At the r2SCAN+DMFT at 600 K with a fixed double counting level, the erbium cobalt boride ErCoB4 [Cmmm, #65] (double counting: fixed, bands: r2scan, kelvin: 600, wavelength: 5000) (remark: 4f levels left out) shows a paramagnetic gap from the DMFT optics calculation of 0.0 eV, a 5000 nm optical reflectivity within DMFT of 88 %, an absorption coefficient at a wavelength of 5000 nm from dynamical mean-field theory of 28.1 per μm, a DMFT optical spectral weight below 0.5 eV relative to band theory of 92 %, an α_sol (flat surface, DMFT) of 53 % and a visible light transmittance of a 10 nm metal film (DMFT) of 30 %.
At the r2SCAN+DMFT at 600 K with no U on the anions level, LiMgMn2GeAs [P4mm, #99] (double counting: following, bands: r2scan, kelvin: 600, wavelength: 5000) shows a paramagnetic gap from the DMFT optics calculation of 0.0 eV, a 5000 nm optical reflectivity within DMFT of 57 %, an absorption coefficient at a wavelength of 5000 nm from dynamical mean-field theory of 8.5 per μm, a DMFT optical spectral weight below 0.5 eV relative to band theory of 34 %, an α_sol (flat metal surface, DMFT) of 59 % and a visible light transmittance of a 10 nm metal film (DMFT) of 37 %.